DFT results

ωB97X-D3(BJ) predicts that the transition state of the gas-phase protolysis VOCl3 + HN(CH3)2 → VO(N(CH3)2)Cl2 + HCl (singlet path) has a H-Cl distance (forming bond) of 1.49 Å and a H-Cl Mayer bond order (forming bond) of 0.64.

ωB97X-D3(BJ) predicts that the pre-reaction complex of the gas-phase protolysis MoCl2F3 + HF → MoClF4 + HCl (doublet state) has a H-Cl distance (bond that the reaction forms) of 2.50 Å and a H-Cl Mayer bond order (bond that the reaction forms) of 0.05.